DFT results

According to transition-state theory on ωB97M-V//r2SCAN+rVV10, the reaction C4H12NOSi* + H* → C4H13NOSi at a full inhibitor layer of bis(dimethylamino)dimethylsilane (bound by SiMe2(NMe2)2 + H* → SiC4H12N* + C2H7N; 1.7 per nm²) on a-HfO<sub>2</sub> slab with 6.7 surface OH per nm² (1.19 nm² cell) (remark: r2SCAN+rVV10 missed its lab check on layers' densities and losses; one patch of a glass that a learned potential made) has a Arrhenius activation energy of the forward reaction (250 °C) of 0.89 eV, a log10 of the rate constant of the forward reaction in s⁻¹ (250 °C) of 2.7, a log10 of the reverse rate constant in s⁻¹ (250 °C) of 12.4, a Arrhenius activation energy of desorption of the gaseous product (250 °C) of 1.71 eV and a log10 of the rate constant of desorption of the gaseous product in s⁻¹ (250 °C) of 3.7.
At the HSE06 on r2SCAN geometries level, an O atom (bonded to 1 In, 1 Ga and 1 Zn; 3.89 Å from the defect) at interstitial H (charge -1; as a hydroxyl; nearest metals Zn at 2.4 Å, In at 2.7 Å, In at 2.8 Å, Zn at 2.9 Å and In at 2.9 Å) in reduced-density amorphous InGaZnO<sub>4</sub> (ρ = 4.75 g cm⁻³) (remark: such values missed their lab check; a learned potential made the glass; metals trap two of the electrons, and in HSE06 such forms are almost never as stable as charge +1; includes a lasting rearrangement of the glass) shows a quadrupole coupling C_Q of ¹⁷O of 4.91 MHz.
According to transition-state theory on r2SCAN+rVV10, Al/H/Si(100)-(2×1) (single Al adatom, one H per dimer atom) (remark: this method missed its lab check on barriers; may depend on the cell and k-mesh; only a scale, as the barrier is under 3 kT) has a rate per path of hopping in the easiest direction (100 °C) of 1.8e+11 s⁻¹, a rate per path of hopping in the easiest direction (250 °C) of 3.8e+11 s⁻¹ and a rate per path of hopping in the easiest direction (400 °C) of 5.9e+11 s⁻¹.
At the transition-state theory on rev-vdW-DF2//r2SCAN+rVV10 level, the reaction MoOF4 → MoOF3* + F* at a full inhibitor layer of (dimethylamino)trimethylsilane (bound by SiMe3(NMe2) + H* → SiC3H9* + C2H7N; 2.8 per nm²), less one molecule per cell, on amorphous SiO2 with 4.1 OH per nm² (1.45 nm² cell, gas at 10 Pa) (remark: not checked against measurements; an unconfirmed saddle; one patch of a glass that a learned potential made; the product can fall back, so it assumes a further step that takes 1 s; the slab has a lower form; with estimated vibrations) shows a log10 of the net rate per site in s⁻¹, ignoring competing reactions (250 °C) of -8.7, a log10 of the net rate per site in s⁻¹, ignoring competing reactions (400 °C) of -9.9 and a log10 of the net rate per site in s⁻¹, ignoring competing reactions (550 °C) of -10.6.